Calculated properties

According to r²SCAN+rVV10, Ba1 S4 Ta2 in P222_1 has a formation enthalpy of -1.61 eV/atom.
According to r²SCAN, L12 NaPb3 has a formation enthalpy of -0.16 eV/atom.
In experiments on CaAl2 (Fd-3m), the formation enthalpy is -100 kJ/mol. According to r²SCAN, C15 CaAl2 has a formation enthalpy of -0.37 eV/atom.
At the rev-vdW-DF2 level, K2NiF4-type K2MgF4 shows a formation enthalpy of -3.27 eV/atom.
According to r²SCAN+rVV10, Bi1 I1 Po1 in R-3m has a formation enthalpy of -0.35 eV/atom.
At the r²SCAN level, MoTcCH in R3m shows a formation enthalpy of -0.03 eV/atom.
According to r²SCAN, B6 Ce1 Co12 in R-3m has a formation enthalpy of -0.26 eV/atom.
At the r²SCAN level, NaNbSi2O7·3H2O in P1 shows a formation enthalpy of -2.03 eV/atom.
At the r²SCAN level, Au1 Bi1 in P6_3/mmc shows a formation enthalpy of -0.01 eV/atom.
At the r²SCAN level, BaCdTi2O6 in R3 shows a formation enthalpy of -2.91 eV/atom.
According to r²SCAN+rVV10, Cs1 H4 Pd1 in P4/mmm has a formation enthalpy of -0.17 eV/atom.
At the HSE level, In1 P1 S1 Zn1 in Pmn2_1 shows a formation enthalpy of -0.61 eV/atom.